Simulation summary

Calculations on tetragonal Cd4Zr3ScBi4 (I-42m) with MACE-MPA-0 (machine-learned potential) yield a V/N of 25.6 Å³ per atom.

Calculations on orthorhombic Fr4RbBr5 (Immm) with r²SCAN+rVV10 yield a V/N of 48.0 Å³ per atom.